Q: What does LDA give for MgB (R-3m)?
A: The resistivity times mean free path, ρλ (in the basal plane) is 11.03 10⁻¹⁶ Ω m² and the resistivity times mean free path, ρλ (along c) is 19.21 10⁻¹⁶ Ω m².

Task: estimate the r²SCAN result for ScIn2 (P6/mmm).
Answer: resistivity times mean free path, ρλ (in the basal plane) 21.03 10⁻¹⁶ Ω m² and resistivity times mean free path, ρλ (along c) 12.72 10⁻¹⁶ Ω m²

Q: What does PBEsol give for YGaSi2 (P4/mmm)?
A: The resistivity times mean free path, ρλ (in the basal plane) is 9.571 10⁻¹⁶ Ω m², the resistivity times mean free path, ρλ (along c) is 9.047 10⁻¹⁶ Ω m², the Poisson's ratio (Hill average) is 0.288, the longitudinal speed of sound in a polycrystal is 5.374 km/s, the transverse speed of sound in a polycrystal is 2.933 km/s and the elastic Debye temperature is 373.5 K.

Task: estimate the PBEsol result for LiCuH (P4/mmm) (on the lattice of LiPdH).
Answer: resistivity times mean free path, ρλ (in the basal plane) 8.457 10⁻¹⁶ Ω m² and resistivity times mean free path, ρλ (along c) 11.13 10⁻¹⁶ Ω m²

Q: What does PBEsol give for ordered In₀.₅Al₀.₅Ge (P4/mmm)?
A: The resistivity times mean free path, ρλ (in the basal plane) is 6.378 10⁻¹⁶ Ω m² and the resistivity times mean free path, ρλ (along c) is 11.74 10⁻¹⁶ Ω m².

Q: What does BLYP give for body-centered tetragonal In (-2% uniaxial deformation along [001])?
A: The resistivity times mean free path, ρλ (in the basal plane) is 8.790 10⁻¹⁶ Ω m² and the resistivity times mean free path, ρλ (along c) is 8.674 10⁻¹⁶ Ω m².

Q: What does PBEsol give for BaSbZn₂ (P4mm)?
A: The resistivity times mean free path, ρλ (in the basal plane) is 27.50 10⁻¹⁶ Ω m² and the resistivity times mean free path, ρλ (along c) is 17.62 10⁻¹⁶ Ω m².

Q: What does PBEsol give for MgScZr (P4/nmm)?
A: The resistivity times mean free path, ρλ (in the basal plane) is 13.91 10⁻¹⁶ Ω m², the resistivity times mean free path, ρλ (along c) is 40.65 10⁻¹⁶ Ω m², the Poisson's ratio (Hill average) is 0.262, the longitudinal speed of sound in a polycrystal is 5.165 km/s, the transverse speed of sound in a polycrystal is 2.935 km/s and the elastic Debye temperature is 343.7 K.

Q: What does PBEsol give for GeHfSi₃W (P4mm)?
A: The resistivity times mean free path, ρλ (in the basal plane) is 12.85 10⁻¹⁶ Ω m², the resistivity times mean free path, ρλ (along c) is 30.17 10⁻¹⁶ Ω m², the Poisson's ratio (Hill average) is 0.187, the longitudinal speed of sound in a polycrystal is 6.087 km/s, the transverse speed of sound in a polycrystal is 3.775 km/s and the elastic Debye temperature is 503.9 K.

Q: What does r²SCAN give for NbPt3 (P4/mmm)?
A: The resistivity times mean free path, ρλ (in the basal plane) is 5.229 10⁻¹⁶ Ω m² and the resistivity times mean free path, ρλ (along c) is 12.32 10⁻¹⁶ Ω m².

Q: What does r²SCAN give for AuCuLaMg (R3m)?
A: The resistivity times mean free path, ρλ (in the basal plane) is 9.892 10⁻¹⁶ Ω m² and the resistivity times mean free path, ρλ (along c) is 21.20 10⁻¹⁶ Ω m².

Task: estimate the r²SCAN result for CuInNiPd (I4̄m2).
Answer: resistivity times mean free path, ρλ (in the basal plane) 13.94 10⁻¹⁶ Ω m² and resistivity times mean free path, ρλ (along c) 7.065 10⁻¹⁶ Ω m²

Task: estimate the r²SCAN result for AsTe₂ (P3̄m1).
Answer: resistivity times mean free path, ρλ (in the basal plane) 7.764 10⁻¹⁶ Ω m² and resistivity times mean free path, ρλ (along c) 6.545 10⁻¹⁶ Ω m²

Q: What does r²SCAN give for GaMoNbTi (P4mm)?
A: The resistivity times mean free path, ρλ (in the basal plane) is 25.50 10⁻¹⁶ Ω m² and the resistivity times mean free path, ρλ (along c) is 19.57 10⁻¹⁶ Ω m².

Task: estimate the r²SCAN result for InLa₂Si (P4/mmm).
Answer: resistivity times mean free path, ρλ (in the basal plane) 17.69 10⁻¹⁶ Ω m² and resistivity times mean free path, ρλ (along c) 19.84 10⁻¹⁶ Ω m²

Task: estimate the r²SCAN result for AlBaCu₂ (R3m) (lattice parameters set to BaMgCu₂ values).
Answer: resistivity times mean free path, ρλ (in the basal plane) 10.86 10⁻¹⁶ Ω m² and resistivity times mean free path, ρλ (along c) 43.33 10⁻¹⁶ Ω m²